Computed values

Task: estimate the r2SCAN meta-GGA result for MgPd₅Ga₂ (No. 139).
Answer: lattice parameter along the a axis 5.717 Å and c 7.242 Å

Task: estimate the GGA-PBEsol result for substitutional vanadium on the iron site in Heusler MnFe₂Si (1 in 16) (remark: doubtful).
Answer: lattice parameter along the a axis 5.534 Å, mean distance between the dopant and its 8 nearest neighbours 2.411 Å and ΔV/V (per-atom volumes) 0.796 %